First-principles data

monoclinic ordered Sn<sub>1.5</sub>Si<sub>0.5</sub>C (Cm) / PET-OMat-S (machine-learned potential) / lowest optical phonon at the zone centre (negative if imaginary): 20.33 cm⁻¹
O3-NaScO<sub>2</sub>, -1.2% uniaxial strain along [0001] / PET-MAD-S 1.6+D3(BJ) (machine-learned potential) / lowest optical phonon at the zone centre (negative if imaginary): 190.7 cm⁻¹
hexagonal InAlO<sub>3</sub> (P6<sub>3</sub>/mmc) / PET-OMAD-S (machine-learned potential) / lowest optical phonon at the zone centre (negative if imaginary): 91.74 cm⁻¹
WMoSe4 (P-6m2), +1% biaxial strain in the (0001) plane / rev-vdW-DF2 / lowest optical phonon at the zone centre (negative if imaginary): 23.98 cm⁻¹
orthorhombic Co<sub>3</sub>Cu<sub>3</sub>Al<sub>2</sub> (Fmmm) / MACE-MPA-0 (machine-learned potential) / lowest optical phonon at the zone centre (negative if imaginary): 37.44 cm⁻¹
SnPtSe<sub>4</sub>, free-standing 2D crystal / PET-OMAD-S (machine-learned potential) / lowest optical phonon at the zone centre (negative if imaginary): 73.13 cm⁻¹
wurtzite GaSb, +2% biaxial strain in the (10-10) plane / LDA / lowest optical phonon at the zone centre (negative if imaginary): 41.48 cm⁻¹
orthorhombic P (Cmce) / LDA / lowest optical phonon at the zone centre (negative if imaginary): 83.20 cm⁻¹
tetragonal PbAs<sub>2</sub>Ta<sub>2</sub>O<sub>9</sub> (I4/mmm) / MACE-MPA-0 (machine-learned potential) / lowest optical phonon at the zone centre (negative if imaginary): -291.1 cm⁻¹
rhombohedral AgBiSe<sub>2</sub>, +3.6% uniaxial strain along [11-20], other dimensions held / MACE-MPA-0 (machine-learned potential) / lowest optical phonon at the zone centre (negative if imaginary): 21.60 cm⁻¹
HfNCl (R-3m), +0.5% biaxial strain in the (0001) plane / PBE+D3(BJ) / lowest optical phonon at the zone centre (negative if imaginary): 107.2 cm⁻¹ / mean electronic relative permittivity: 5.147 / long-wavelength refractive index (mean over directions): 2.269 / birefringence (extraordinary less ordinary index): -0.362
BiSbSe<sub>2</sub>Te, free-standing 2D crystal / LDA / lowest optical phonon at the zone centre (negative if imaginary): 48.85 cm⁻¹
tetragonal Pb<sub>2</sub>TiNbO<sub>6</sub> (P4/mmm) / MACE-MPA-0 (machine-learned potential) / lowest optical phonon at the zone centre (negative if imaginary): -72.06 cm⁻¹
BaSrZr2O6 (P-6m2) / SevenNet-0 (machine-learned potential) / lowest optical phonon at the zone centre (negative if imaginary): -181.4 cm⁻¹
B2NP (P3m1), +1% uniaxial strain along [1-100], other dimensions held / LDA / lowest optical phonon at the zone centre (negative if imaginary): 268.4 cm⁻¹
orthorhombic MnCu<sub>7</sub>Bi<sub>4</sub> (Amm2) / SevenNet-l3i5 (machine-learned potential) (remark: doubtful: it relaxed to a cell whose proportions differ from the given one's by over 8%) / lowest optical phonon at the zone centre (negative if imaginary): 38.99 cm⁻¹